Computed values

hexagonal Zr6Ge2B (P-62m) by PBEsol → formation energy -0.67 eV per atom
PdSe (001) (P4_2/mbc) covered by NaF (100) (Fm-3m) by r2SCAN+rVV10 with HSE06 band edges → valence offset (film less substrate) -3.53 eV, conduction offset (film less substrate) 4.40 eV
I41/amd WB(001) on Fm-3m HfN(100) by r2SCAN+rVV10 → work of separation 3.59 J/m², shortest distance across 2.61 Å, contact potential 2.44 eV
film of Ru (10-10) (P6_3/mmc) on MoO3 (100) (Pnma) by r2SCAN+rVV10 (remark: this method failed a lab check: work of separation) → work of separation 1.33 J/m²
cubic InS (Fm-3m), partner: SrTiO3(001), face: (1 0 0) by r²SCAN → work of adhesion to SrTiO3(001) by r2SCAN 0.77 J/m², wetting ratio with SrTiO3(001) by r2SCAN 1.34
P63/mmc InSe(0001) on P63/mmc MoS2(0001) by r2SCAN+rVV10 → work of separation 0.244 J/m², shortest distance across 3.47 Å, interface dipole 0.0311 eV
BaTiF6 (01-12) (R-3m) covered by AlF3 (01-12) (R-3c) by r2SCAN+rVV10 with HSE06 band edges → valence offset (film less substrate) -0.558 eV, conduction offset (film less substrate) 3.55 eV
rhombohedral SiO2 (R-3m) by r²SCAN → electronic permittivity by r2SCAN 2.11; vs lab value: SiO2 (amorphous): electronic permittivity 2.25
Fm-3m CdF2(111) on F-43m AlP(111)B, fit 3 by r2SCAN+rVV10 with HSE06 band edges → valence offset (film less substrate) -4.29 eV, conduction offset (film less substrate) -1.33 eV
Fm-3m ScN(100) on P63mc AlN(10-10) by r2SCAN+rVV10 with HSE06 band edges → valence offset (film less substrate) 1.85 eV, conduction offset (film less substrate) -2.87 eV
orthorhombic Mg2NiO4 (Cmmm) by HSE06 → calculated least direct gap 3.27 eV
film of CoPt (100) (P4/mmm) on HfO2 (100) (P4_2/nmc) by r2SCAN+rVV10 → shortest distance across 1.94 Å, interface dipole 1.03 eV
LaAlO3 (10-14) (R-3c) covered by ThO2 (110) (Fm-3m) by r2SCAN+rVV10 with HSE06 band edges → valence offset (film less substrate) -0.0343 eV, conduction offset (film less substrate) 0.753 eV
TiV4WB2 (Amm2) by r²SCAN → volume 11.9 Å³ per atom
film of TbHg (100) (Pm-3m) on BaSnO3 (100) (Pm-3m) by r2SCAN+rVV10 → shortest distance across 2.15 Å, interface dipole 2.03 eV
cubic ZnCr5Se8 (F-43m) by r²SCAN → largest atomic moment 3.42 μB, magnetisation 0.63 T, size of the spin polarisation at Fermi level 100 %, lead of parallel spins over the best other order 18 meV per magnetic atom
Si3Ge (112) (P-4m2) [diamond structure (110)] covered by ZnSiAs2 (110) (I-42d) by r2SCAN+rVV10 with HSE06 band edges → valence offset (film less substrate) -0.329 eV, conduction offset (film less substrate) 0.539 eV
film of Au (100) (Fm-3m) on MgS (100) (Fm-3m) by r2SCAN+rVV10 (remark: this method failed a lab check: work of separation) → work of separation 0.840 J/m²
(041) orthorhombic PaNi2OsBe2 surface (Cmmm), non-spin-polarized by r²SCAN → work function 4.28 eV
film of AlO2H (100) (Pnma) on ScAlO3 (001) (Pnma) by r2SCAN+rVV10 → work of separation 2.33 J/m², shortest distance across 1.79 Å, interface dipole -0.00815 eV
P4/nmm LaOCl(001) on R-3m GaGeTe(0001) by r2SCAN+rVV10 with HSE06 band edges → valence offset (film less substrate) -3.34 eV, conduction offset (film less substrate) 1.46 eV
hexagonal Zr6Re6AlSi5 (P-62m) by r²SCAN → volume 16.2 Å³ per atom
amorphous B2Si2O7/GaN insulator-semiconductor interface by r²SCAN (remark: a learned potential made the glass) → insulator density 1.89 g/cm³, insulator's optical permittivity 2.02
film of LuS (100) (Fm-3m) on Zn2SnO4 (001) (Imma) [spinel (100)] by r2SCAN+rVV10 (remark: this method failed a lab check: work of separation) → work of separation 3.03 J/m²